rhombohedral LaAlO3 in R-3c, F on O's site next to Mg on Al's site, in its lowest form at each charge; HSEsol (remark: rough, as the host's stress is far from linear; not checked against measurements); pressure derivative of the (+1/0) level position above the valence-band maximum -5 meV/GPa; rate of change with pressure of EC − ET for the (+1/0) level -6 meV/GPa
hexagonal lanthanum sesquioxide, substitutional Zr impurity at the La site neighboring a La vacancy, ground-state structure at each charge state q; HSE06 (remark: an unsure charge correction; not checked against measurements); pressure derivative of the (-2/-3) level position above the valence-band maximum 20 meV/GPa; rate of change with pressure of EC − ET for the (-2/-3) level -14 meV/GPa